DFT results

With r²SCAN, we obtain for triclinic La₄Fe₃O₁₂ (space group P1̄, #2) a net magnetization of 0.21 μB/atom.